Simulation summary

Compound, System, Functional, Remark, Energy to move that O into the electrode [eV]
shorted metal-ferroelectric-metal structure of Pca2_1 Hf0.5Zr0.5O2(001) with Rh(110) as top and bottom electrodes, "8 cation planes thick, ordered alloy, fcc Rh strained to fit the film, abrupt single-domain model, polarization counted from cubic fluorite, polarized from bottom to top, with one O moved from the film's outermost layer into the electrode at the bottom interface, one per 79 Å², neutral cell", LDA on r2SCAN+rVV10 geometries, the same calculation in r2SCAN+rVV10 missed its lab check; an electrode reconstructed; the defect may be spread over several sites, 2.85